[r2SCAN+U] Ba₂MnO₄ in I4/mmm, at a temperature of 600 K: size of cubic forces relative to harmonic forces in per cent for classical thermal motion = 22, four-phonon percentage of the total scattering rate of heat-carrying phonons = 11, coherences' conductivity κC as a percentage of total lattice thermal conductivity = 16
[r2SCAN+rVV10] LaAgGeTe₃ in P2₁/m, at a temperature of 300 K: size of cubic forces relative to harmonic forces in per cent for classical thermal motion = 24, four-phonon percentage of the total scattering rate of heat-carrying phonons = 11, coherences' conductivity κC as a percentage of total lattice thermal conductivity = 21
[r2SCAN] Hg-1223 in P4/mmm, at a temperature of 300 K: size of cubic forces relative to harmonic forces in per cent for classical thermal motion = 20, four-phonon percentage of the total scattering rate of heat-carrying phonons = 10, coherences' conductivity κC as a percentage of total lattice thermal conductivity = 10
[r2SCAN] Ca₂NbN₃ in Cmc2₁, at a temperature of 300 K: size of cubic forces relative to harmonic forces in per cent for classical thermal motion = 14, four-phonon percentage of the total scattering rate of heat-carrying phonons = 3, coherences' conductivity κC as a percentage of total lattice thermal conductivity = 2
[r2SCAN] magnesium hexafluorogermanate in R3̄, at a temperature of 300 K: size of cubic forces relative to harmonic forces in per cent for classical thermal motion = 16, four-phonon percentage of the total scattering rate of heat-carrying phonons = 12, coherences' conductivity κC as a percentage of total lattice thermal conductivity = 4
[r2SCAN+rVV10] NaHoSe2 in R-3m, at 600 K: size of cubic forces relative to harmonic forces in per cent for classical thermal motion = 29, four-phonon percentage of the total scattering rate of heat-carrying phonons = 18, coherences' conductivity κC as a percentage of total lattice thermal conductivity = 9
[r2SCAN] Cd₂GeSiP₄ in I4̄, at a temperature of 600 K: size of cubic forces relative to harmonic forces in per cent for classical thermal motion = 24, four-phonon percentage of the total scattering rate of heat-carrying phonons = 18, coherences' conductivity κC as a percentage of total lattice thermal conductivity = 2
[r2SCAN] Cd₂P₃Cl in C2/c, at a temperature of 300 K: size of cubic forces relative to harmonic forces in per cent for classical thermal motion = 17, four-phonon percentage of the total scattering rate of heat-carrying phonons = 22, coherences' conductivity κC as a percentage of total lattice thermal conductivity = 6
[r2SCAN] NaBa₂IO₆ in Fm3̄m, at a temperature of 300 K: size of cubic forces relative to harmonic forces in per cent for classical thermal motion = 14, four-phonon percentage of the total scattering rate of heat-carrying phonons = 31, coherences' conductivity κC as a percentage of total lattice thermal conductivity = 4
[r2SCAN+U+rVV10] CsW₃Cl₉ in P3̄, at a temperature of 300 K: size of cubic forces relative to harmonic forces in per cent for classical thermal motion = 18, four-phonon percentage of the total scattering rate of heat-carrying phonons = 15, coherences' conductivity κC as a percentage of total lattice thermal conductivity = 15
[r2SCAN+U] MgCoCr₄O₈ in F4̄3m, at a temperature of 300 K: size of cubic forces relative to harmonic forces in per cent for classical thermal motion = 15, four-phonon percentage of the total scattering rate of heat-carrying phonons = 4, coherences' conductivity κC as a percentage of total lattice thermal conductivity = 1
[r2SCAN] RbLiO in Pnma, at 300 K: size of cubic forces relative to harmonic forces in per cent for classical thermal motion = 21, four-phonon percentage of the total scattering rate of heat-carrying phonons = 19, coherences' conductivity κC as a percentage of total lattice thermal conductivity = 10